rhombohedral MgB₂HfO₆ (space group R-3, rhombohedral); GGA-PBEsol; θD from the mean sound velocity: 600.8 K